First-principles data

crystal  symmetry  case  method  remark  result
O adsorbed on clean Cu(111), coverage 4.6 nm⁻²  -  0.66 nm² cell  r²SCAN+rVV10  this method missed its lab check on level shifts  WF 5.78 eV; work-function difference, modified minus unmodified surface 0.83 eV
O-deficient, Yb-doped monoclinic HfO2 (P21/c), 6.25% of cation sites holding Yb and 1.56% of O sites empty for charge neutrality  -  stress-free, one quasi-random Hf30Yb2O63 cell  GGA-PBEsol  -  tr(ε^S)/3 (static, relative) 17.9; smallest principal static relative permittivity, strain-clamped 14.9; intermediate principal static dielectric constant at constant strain 18.6; highest principal static relative permittivity at constant strain 20.3
(2×2)-O/Ru(0001) (0.25 ML, hcp hollow)  -  Al atom (bonded to 2 C and Cl, and to O of the surface) of intact adsorbed AlMe2Cl, coverage 0.99 per nm²  RPBE ΔSCF on r²SCAN+rVV10 geometries  its lab check passed, but had no case like this; its calibration, in a metal, may not carry over  Al 2p3/2 core-level binding energy (CLBE, Fermi-level reference, aligned to one measured peak) 72.92 eV
Hf0.5Zr0.5O2:Gd (Pca2₁, 12.5% cation-site substitution, 3.12% of O sites vacant for charge balance)  -  stress-free, one quasi-random Hf14Zr14Gd4O62 cell, single domain, axis 1 the long one and 3 along the polarization as counted from fluorite  r²SCAN+rVV10  not checked against measurements  piezoelectric coefficient e33 -0.84 C/m2; piezoelectric coefficient e31 -0.12 C/m2; piezoelectric coefficient e32 -1.18 C/m2; piezoelectric coefficient e15 0.22 C/m2; piezoelectric coefficient e24 0.73 C/m2
reaction VS(g) → V(g) + S(g)  -  -  ωB97M-V//ωB97X-D3(BJ)  not checked against measurements; a ground state's spin is unsure  bond dissociation energy at 0 K 4.10 eV
diamond cubic Si  Fd-3m  B on Si's site next to interstitial Li, charge 0, C3v symmetry, local vibrational mode: the 2nd highest of 2, 2-fold degenerate  RPBE at r²SCAN's lattice  -  ω_harm (64-site cell, 1 k-point) 572 cm-1
ZrO2 in the tetragonal P42/nmc structure with Sr replacing 3.12% of the cations, charge-balanced by vacancies on 1.56% of the O sites  -  clamped to the polar phase's (111) plane at 0% biaxial strain, in its own lowest orientation, one quasi-random Zr31SrO63 cell  r²SCAN  the same calculation in r2SCAN+rVV10 missed its lab check  tr(ε^S)/3 (static, relative) 52.7; clamped out-of-plane static dielectric constant, with the fourfold axis tilted about 55° from the normal 51.4; smallest principal static relative permittivity, strain-clamped 20.9; intermediate principal static dielectric constant at constant strain 68.0; highest principal static relative permittivity at constant strain 69.1
F-loss channel forming AlFBr⁻ in DEA to gaseous AlF2Br  -  -  CCSD(T)//ωB97X-D3(BJ)  not checked against measurements  thermochemical threshold at 0 K 4.35 eV